| Formula | Space group | System | Theory | Remark | Result |
|---|---|---|---|---|---|
| La2SnO5 | Pnma | (001) surface, ending in O over O and Sn | r²SCAN | - | surface energy σ 1.23 J/m2 |
| monoclinic LaY₇O₁₂ | C2/c | Oᵢ defect, under the most favorable growth conditions for the defect | r2SCAN with HSE06 band edges | - | formation energy (EF = Eg/2) 0.00 eV |
| cubic ScF₃ | - | Liᵢ defect | DD-RSH-CAM | further charges may be stable | E(+/0) - E_VBM 12.00 eV; E_CBM - E(+/0) 2.09 eV |
| rutile ZnF2 | P42/mnm | interstitial F | r2SCAN with HSE06 band edges | - | E(0/−) - E_VBM 1.86 eV; E_CBM - E(0/−) 4.29 eV |
| Al2Sn(BO3)2F2 | I41/amd | B vacancy | DD-RSH-CAM | - | E(2−/3−) - E_VBM 4.79 eV; E_CBM - E(2−/3−) 2.58 eV |
| WN2 | Fd-3m | N on W's site | r2SCAN with HSE06 band edges | further charges may be stable; From another starting structure this defect rearranged the whole cell, so a lower form exists, its energies are upper limits, and its levels may be wrong | number of unpaired electrons (q = +3) 2; number of unpaired electrons (q = +2) 1 |
| zinc blende InN | - | V_N defect, equilibrated with the crystal's decomposition phases | r2SCAN with HSE06 band edges | - | charge-state +1 formation energy (EF at the VB maximum) -0.07 eV; charge-state 0 formation energy (EF at the VB maximum) 0.39 eV |
| cubic RbPaS₃ | Pm3̄m | Paᵢ defect | r2SCAN+rVV10 with HSE06 band edges | further charges may be stable | E(5+/4+) - E_VBM 0.01 eV; E_CBM - E(5+/4+) 2.11 eV; E(4+/3+) - E_VBM 0.93 eV; E_CBM - E(4+/3+) 1.19 eV; E(3+/2+) - E_VBM 1.19 eV; E_CBM - E(3+/2+) 0.94 eV |